Simulation summary

Within DFT-PBE, CuPt in P4/mmm is found to have a volume of 13.8 Å³ per atom. Within AM05, Ru3Mo in P4/mmm (in the unit cell of W3Mo) is found to have a density of states within about 0.2 eV of the Fermi level of 1.893 states/eV per atom and a largest spin moment on one atom of 0.001 μB. Within r2SCAN0, zinc-blende BeS in F-43m (-3% uniaxial strain along [111]) is found to have a computed band gap of 4.75 eV. When unstrained BeS (F-43m) is measured, the band gap is 5.5 eV. Ta2RuCu in I4/mmm was studied in DFT-PBEsol, where its resistivity at 300 K equals 27.5 μΩ cm.